## CrHfC2 (space group I41/amd)
SevenNet-l3i5 (machine-learned potential) results
average volume per atom: 10.7 Å³/atom

## CrTi2HfC2N2 (space group Cm), 4/4 superlattice
GGA-PBEsol results
average volume per atom: 9.9 Å³/atom

## ordered AlSb0.5As0.5 (space group P-6m2), 1/1 superlattice
GGA-PBEsol results
average volume per atom: 20.5 Å³/atom

## CsRbCd2Sb2 (space group P4mm)
HSEsol results
average volume per atom: 34.4 Å³/atom

## MoPt2Co (space group Cmcm)
SevenNet-l3i5 (machine-learned potential) results
average volume per atom: 14.3 Å³/atom

## Ni3HgAlGa (space group Pmmm), 2/2 superlattice
r²SCAN results
average volume per atom: 13.0 Å³/atom

## Fe4MnCoPt2 (space group P-6m2), 1/1 superlattice
r²SCAN results
remark: doubtful
average volume per atom: 13.4 Å³/atom

## YAgGe (space group P63/mmc)
GGA-PBEsol results
average volume per atom: 20.6 Å³/atom